Simulation summary

[HSE06 on r2SCAN geometries] Ga-Zn-O in the amorphous phase (Ga:Zn at. ratio 1:1), Zn atom (bonded to 4 O; to 5 O without the defect; 3.39 Å from the defect) at an O vacancy holding one H (charge +1; as H on metal; the missing O was bonded to 1 Ga and 3 Zn; nearest metals Zn at 1.7 Å, Zn at 1.8 Å, Zn at 2.6 Å, Ga at 3.2 Å and Ga at 3.2 Å) (remark: such values missed their lab check; a learned potential made the glass; includes a lasting rearrangement of the glass; the sign means little, as η is near 1): quadrupole coupling C_Q of ⁶⁷Zn = -13.8 MHz
[r2SCAN + T-matrix and Boltzmann transport] IGZO (#160), S atom occupying an O lattice site (S_O), ordered cell, site: O, coordination: 1 Ga + 3 Zn, defect charge: 0, directional avg. (remark: this method missed its lab check; the real, disordered material conducts heat much less well): threshold defect concentration (lowering the lattice thermal conductivity at 300 K by 10%) = 7.3e+19 cm⁻³
[vdW-DF2] ethyl thiol on an unpassivated ruthenium (0001) surface, coverage 0.99 per nm², reacted: split into C2H5S (on Ru) and H (on Ru), 1 S-H bond opened (remark: the same calculation in r2SCAN+rVV10 missed its lab check; other products may be lower): reactive adsorption energy from the gas (negative if exothermic) = -2.03 eV
[HSE06 on r2SCAN geometries] In-Zn-O in the amorphous phase (In:Zn at. ratio 1:5), O atom (bonded to 4 Zn; 2.66 Å from the defect) at interstitial H (charge -1; as H on metal; nearest metals Zn at 1.7 Å, Zn at 1.7 Å, In at 2.7 Å, In at 3.0 Å and Zn at 3.0 Å) (remark: such values missed their lab check; a learned potential made the glass; usually not the lowest form at this charge): quadrupole coupling C_Q of ¹⁷O = 3.25 MHz
[r2SCAN+rVV10] wurtzite GaN with Li on 2.08% of the cation sites and Hf on 4.17% of the cation sites, stress-free, one quasi-random Ga45Hf2LiN48 cell: effective coordination number of Ga = 4.0, mean bond length of Ga = 1.946 Å, effective coordination number of Hf = 4.0, mean bond length of Hf = 2.035 Å, effective coordination number of Li = 4.0, mean bond length of Li = 2.027 Å
[PBEsol ΔSCF on r2SCAN+rVV10 geometries] p(2×1)-O/Mo(110) (0.5 ML, threefold hollow), surface Mo atom (bonded to O and 10 Mo, and to N of the adsorbate; 1.1 Å below the adsorbate-free surface's top heavy atom) beside intact adsorbed pyridine, surface concentration Γ = 0.89 nm⁻² (remark: its lab check passed, but had no case like this): core-level Mo 3d5/2 binding energy (from the Fermi level, calibrated to one measured line) = 228.07 eV, core-level Mo 3d5/2 binding-energy shift (relative to the substrate's own line) = 0.17 eV
[HSE06] rhombohedral yttrium oxide fluoride (#166), La atom occupying an Y lattice site (La_Y) (remark: the carriers may be the host's own; less sure for a partly filled d or f shell; a charge may not be stable; the host's gap may be too narrow): transition level above valence band (0/-1) = 6.15 eV, transition level below conduction band (0/-1) = 0.48 eV
[r2SCAN+rVV10] h-BN (P63/mmc), Co on B's site (remark: this charge state isn't settled): distance from the Co atom to its nearest neighbour, N (charge 0) = 1.78 Å, displacement of the Co atom from the lattice site (charge 0) = 1.09 Å
[ωB97X-D3(BJ)] gaseous Ti(OMe)2⁺, doublet, cation of: dimethoxotitanium: Ti-O distance (center to ligand) = 1.744 Å, O-Ti-O angle = 136 degrees
[r2SCAN+rVV10] wurtzite Al0.67Sc0.33N with Zn on 2.08% of the cation sites and Ti on 2.08% of the cation sites, stress-free, one quasi-random Al30Sc16TiZnN48 cell: mean Born effective charge of Al (perpendicular to c) = 2.66 e, mean Born effective charge of Al (along c) = 2.78 e, mean Born effective charge of Sc (perpendicular to c) = 3.00 e, mean Born effective charge of Sc (along c) = 3.27 e, mean Born effective charge of Zn (perpendicular to c) = 1.77 e, mean Born effective charge of Zn (along c) = 1.90 e
[r²SCAN] hydroxylated monoclinic HfO2(001), with 7.6 bridging OH per nm², recoil ejection of OH from the surface, outward momentum normal to the surface imparted to the entire OH moiety, attached via 2 O–Hf bonds with its O lying 0.51 Å beneath the topmost atom, 1.06 nm² simulation cell, 0 K (remark: not checked against measurements): frozen-atom removal energy (to take neutral OH far away with every atom frozen) = 6.11 eV
[RPBE ΔSCF on r2SCAN+rVV10 geometries] gaseous dicobalt hexacarbonyl tert-butylacetylene (CCTBA), C atom (bonded to 2 C and 2 Co), isolated molecule: core-level C 1s binding energy (from the vacuum level, calibrated to one measured line) = 290.23 eV, core-level C 1s binding-energy shift (relative to C bonded to 4 H in gaseous CH4) = -0.61 eV